Crystal, Space group, System, Theory, Result
SrCaPdGa, Amm2, -, PET-OMat-S (machine-learned potential), lowest optical phonon frequency at Γ (imaginary shown as negative) 77.98 cm^-1
orthorhombic KNa2P, "Pmmn, No. 59", +0.75% biaxial strain in the (001) plane, PET-OMAD-S (machine-learned potential), lowest optical phonon frequency at Γ (imaginary shown as negative) 55.36 cm^-1
tetragonal Be2SnSiP4, "I-4, No. 82", -, DFT-r2SCAN, "lowest optical phonon frequency at Γ (imaginary shown as negative) 139.6 cm^-1; relative permittivity ε_r (electronic contribution, averaged over directions) 9.331; direction-averaged n(0) 3.055"
orthorhombic BeMg2O3, "Imm2, No. 44", -, DFT-r2SCAN, lowest optical phonon frequency at Γ (imaginary shown as negative) 215.4 cm^-1
tetragonal Ag2ZnSiO4, "I-42m, No. 121", -, MACE-MPA-0 (machine-learned potential), lowest optical phonon frequency at Γ (imaginary shown as negative) 27.08 cm^-1
rhombohedral HfPt2S6, "R-3, No. 148", -, rev-vdW-DF2, lowest optical phonon frequency at Γ (imaginary shown as negative) -54.09 cm^-1
hexagonal BiHAt2, "P63/mmc, No. 194", -, r2SCAN+D3(BJ), lowest optical phonon frequency at Γ (imaginary shown as negative) -220.7 cm^-1
trigonal Ga5AlP4As2, "P3m1, No. 156", +2% uniaxial strain along [11-20], PET-OMat-S (machine-learned potential), lowest optical phonon frequency at Γ (imaginary shown as negative) 39.94 cm^-1
ZrMo2Se8, C2/m, -, HSE06+D3(BJ), lowest optical phonon frequency at Γ (imaginary shown as negative) -94.46 cm^-1
trigonal Ba2SrAs2, "P-3m1, No. 164", +0.75% biaxial strain in the (0001) plane, PET-OMAD-S (machine-learned potential), lowest optical phonon frequency at Γ (imaginary shown as negative) 66.57 cm^-1
tetragonal MgCd2HgSe4, "I-42m, No. 121", +1.2% biaxial strain in the (001) plane, PET-MAD-S 1.6 (machine-learned potential), lowest optical phonon frequency at Γ (imaginary shown as negative) 35.16 cm^-1
Ti4TaCo3, P4/mmm, +1.6% uniaxial strain along [110], DFT-r2SCAN, lowest optical phonon frequency at Γ (imaginary shown as negative) 66.43 cm^-1
tetragonal MnRh2Al3, "P4/mmm, No. 123", +0.75% biaxial strain in the (001) plane, DFT-r2SCAN, lowest optical phonon frequency at Γ (imaginary shown as negative) 116.9 cm^-1
trigonal Cd3HgZn2Te6, "P3m1, No. 156", -, DFT-r2SCAN, lowest optical phonon frequency at Γ (imaginary shown as negative) 17.10 cm^-1
orthorhombic TaNbSiGe, "Pmm2, No. 25", -, DFT-PBEsol, lowest optical phonon frequency at Γ (imaginary shown as negative) 125.1 cm^-1; electron-phonon interaction constant lambda 0.433; 300 K electron mean free path 7.854 nm
trigonal ZnHg7SSe7, "P3m1, No. 156", -, DFT-r2SCAN, lowest optical phonon frequency at Γ (imaginary shown as negative) 13.08 cm^-1